Simulation summary

formula	space group	case	method	result
MoNb2TaC4	Pmm2, orthorhombic	-	DFT (r2SCAN)	mean density of states in a window of roughly ±0.2 eV centred on E_F 0.407 states/eV per atom
Hf2ZrN	Immm, orthorhombic	-	N12	mean density of states in a window of roughly ±0.2 eV centred on E_F 0.659 states/eV per atom; average Fermi velocity 3.134 10⁵ m/s
TiRhCuAl	F-43m	-	hybrid DFT (HSE06)	mean density of states in a window of roughly ±0.2 eV centred on E_F 0.604 states/eV per atom; average Fermi velocity 3.892 10⁵ m/s
cubic zirconium trialuminide	-	3 GPa	DFT (LDA)	mean density of states in a window of roughly ±0.2 eV centred on E_F 0.441 states/eV per atom; average Fermi velocity 7.292 10⁵ m/s